r2SCAN run on Ir2HfAl [P4/mmm] finished: real part ε1 of the complex permittivity for 633 nm light = 6.8, imaginary dielectric function ε2(633 nm) = 12
r2SCAN+rVV10 run on Na₃CaIn₃Cl₈ [R3̄m] finished: splitting of the top two valence bands = 0.00 eV